Calculated properties

formula & space group & system & functional & shortest Cl-W distance [Å] & shortest Cl-C distance [Å] & distance of Cl from the nearest ideal C site (a vacated one) [Å] \\
\hline
WC & P-6m2 & Cl trapped at a vacancy of C, Cl next to 6 W and 8 C & r2SCAN & 2.31 & 2.84 & 0.00 \\